Simulation summary

| Compound | Theory | Remark | Result |
|---|---|---|---|
| asymmetric 45.0° grain boundary (4 -4 1)/(-1 -14 10) (Σ99) in fcc Cu | RPBE | not checked against measurements | GB energy 0.81 J/m2 |
| Σ83 (119)[1-10] symmetric tilt grain boundary in fcc Ag | DFT (r2SCAN) | this method missed its lab check; may include another fault beside the boundary; a lower structure may exist | GB energy 0.424 J/m2; ΔV/A 0.24 Å |
| Σ29 (730)[001] symmetric tilt grain boundary in fcc Rh | DFT (r2SCAN) | this method missed its lab check | GB energy 1.622 J/m2; ΔV/A 0.36 Å |
| Σ17 symmetric tilt CSL boundary with GB plane (334) and rotation axis [1-10] in fcc Al | DFT (r2SCAN) | this method missed its lab check | GB energy 0.509 J/m2; ΔV/A 0.31 Å |
| Σ75 (7-51)[11-2] symmetric tilt grain boundary in CsCl-type NiAl | DFT-PBEsol | not checked against measurements; may depend on the cell's size | GB energy 1.245 J/m2 |
| the asymmetric 39° grain boundary (2 -1 2)/(3 -7 14) in C11b MoSi2 | DFT (r2SCAN) | not checked against measurements; a lower structure may exist | GB energy 2.39 J/m2 |
| (41-52) twin in hcp Ru | RPBE | the same calculation in r2SCAN missed its lab check | GB energy 1.943 J/m2 |
| Σ83 (735)[11-2] symmetric tilt grain boundary in bcc W | DFT (r2SCAN) | this method missed its lab check | GB energy 2.739 J/m2; ΔV/A 0.28 Å |